First-principles data

formula & space group & system & functional & remark & result \\
\hline
clean Mo(110) single-crystal surface & - & ordered monolayer of the phosphonic acid C6H2F5O3P (R-PO(OH)2 → RPO3H* + ½ H2, R = pentafluorophenyl), 2.86 molecules/nm², 1 per cell & BEEF-vdW on rev-vdW-DF2 geometries & not checked against measurements & grafting energy per molecule from the vapour onto the ungrafted surface (favourable when negative) -2.51 eV; work function of the surface without the monolayer 4.79 eV \\
Ge(100)-(2×1), with one H on each dimer atom & - & C atom (in CH3; bonded to 3 H, and to Ge of the surface) of reacted GaMe3 (split into C2H6Ga (on Ge) and CH3 (on Ge)), coverage 0.78 per nm² & HSE06 ΔSCF on r²SCAN+rVV10 geometries & its lab check passed, but had no case like this; other products may be lower & C 1s binding energy (referenced to the vacuum level of the adsorbate-free surface, calibrated to one measured line) 289.04 eV \\
h-BN & P6$_{3}$/mmc & complex of Al replacing B and a N antisite on the B site, at the measured lattice, charge +2, atom: B with 3 N at 1.41 to 1.51 Å, 2.5 Å from the defect & HSE06 ΔSCF on r²SCAN geometries & such values missed their lab check, which had only other elements & B 1s binding energy shift with respect to the pristine bulk 2.58 eV \\
bare α-quartz SiO$_{2}$(0001) with a siloxane-bridged termination & - & band of the Si-N stretch of N bonded to two C and Si (mixed with the symmetric N-C stretch of CH3 bonded to N; motion of the slab's own bonds; one mode per cell) at the reacting site after the step SiMe3(NMe2) → SiMe3* + NMe2*, computational cell 1.4 nm² in area & r²SCAN+rVV10 & such values missed their lab check in r2SCAN+rVV10; the product may have lower forms; less sure, as it couples to atoms that were held & harmonic frequency 701 cm-1; harmonic band position after H → D exchange 663 cm-1 \\
4H-CSi & - & complex of B replacing Si and S replacing C, 4H polytype, charge +1, Cs symmetry, atom: the defect's B, with 3 C and 1 S as neighbours & HSE06 at r²SCAN's lattice & - & Einstein frequency along the stiffest axis (all other atoms fixed) 714 cm-1 \\
Ta-substituted cubic SrTiO$_{3}$ (Pm-3m) ([Ta] = 2.1×10²¹ cm⁻³, 12.5% of Ti sites) & - & neutral dopants on a regular lattice, r2SCAN cell of the dopant-free crystal, SOC off & r2SCAN & the same calculation in HSE06 missed its lab check; forms that distort the whole host were lower & m*$_{opt}$ (undoped host, rigid bands, same electron concentration) 0.783 m_e; unscreened intraband plasma energy ħω_p of the dopant-free host with the Fermi level rigidly shifted to the same electron density 1.92 eV \\
the gas-phase dissociative ionization e⁻ + TiCp(NMe2)3 → TiCp(NMe2)2 + NMe2⁺ (rearranged) + 2 e⁻ & - & - & r²SCAN-D4//ωB97X-D3(BJ) & not checked against measurements & thermodynamic threshold energy at 0 K 8.75 eV \\
dissociation of adsorbed CHNH into adsorbed CH and NH on Al/Cu-terminated η2-CuAl(001) (axis setting b < c < a) & - & - & RPBE//rev-vdW-DF2 & - & intrinsic activation energy of the surface step, from the adsorbed reactant 1.73 eV \\